Computed values

When Sn(110)/Bi$_2$S$_3$(100) is calculated with r²SCAN+rVV10 (remark: this method failed a lab check: work of separation), the work of separation is 0.45 J/m^2.

When the interface between amorphous Sm$_{0.9}$Al$_{0.1}$O$_{1.5}$ and GaN is calculated with dielectric-dependent PBE0 (remark: a learned potential made the glass; 4f levels left out), the calculated insulator bandgap E$_g$ is 5.336 eV.

When a ZrNCl/HfSeS heterobilayer is calculated with r²SCAN+rVV10 with HSE06 band edges, the conduction band offset of the top layer with respect to the bottom layer is 0.223 eV.

When MgB$_2$(10$\bar{1}$0)/Nb$_3$Si$_2$(110) is calculated with r²SCAN+rVV10, the work of separation is 4.75 J/m^2, the shortest interatomic distance across the interface is 2.10 Å and the Φ(film) − Φ(substrate) is 0.18 eV.

When a Mo$_x$W$_{1-x}$Te$_2$ (x = 0.75)/WTeSe heterobilayer is calculated with HSE06 with r²SCAN's spin-orbit shift, the calculated band gap E$_g$ of the bottom layer is 1.493 eV and the calculated band gap E$_g$ of the top layer is 1.328 eV.

When P63/mmc Ru(10-10) on Pnnm RuP2(101) is calculated with r²SCAN+rVV10 (remark: this method failed a lab check: work of separation), the work of separation is 4.31 J/m^2.

When monolayer ZrS2 on AuAl2(111) is calculated with r²SCAN+rVV10 with HSE06 band edges (remark: this method failed a lab check: a barrier's change between two contacts, against spectra), the Φ$_{Bn}$ is 0.333 eV and the Φ$_{Bp}$ is 1.653 eV.

When ScN(100) contacted by TaP(001) is calculated with r²SCAN+rVV10 with HSE06 band edges (remark: this method failed a lab check: a barrier's change between two metals on one substrate), the Φ$_{Bn}$ is 0.23 eV and the Φ$_{Bp}$ is 0.69 eV.